Within r²SCAN+rVV10, aluminum arsenate (I41md) is found to have a D_calc of 5.15 g/cm3, an energy above the lowest-energy combination of other phases of 12 meV per atom and a cohesive energy (E_coh) of 5.26 eV per atom. In experiments on AlAsO4 (trigonal, P3121), the density is 3.25 g/cm³ (298 K). LiSrF3 (Pm-3m) was studied in r²SCAN+rVV10, where its D_calc equals 4.60 g/cm3 and its cohesive energy (E_coh) equals 5.07 eV per atom. Within r2SCAN meta-GGA, CaLaNiCu3 (Cm) is found to have a D_calc of 6.38 g/cm3, an energy above the lowest-energy combination of other phases of 52 meV per atom, a cohesive energy (E_coh) of 3.85 eV per atom and a D(E_F) of 0.45 per eV per atom. LiIrTe2 (P-3m1) was studied in r2SCAN meta-GGA, where its D_calc equals 8.55 g/cm3, its energy above the lowest-energy combination of other phases equals 46 meV per atom and its cohesive energy (E_coh) equals 3.91 eV per atom.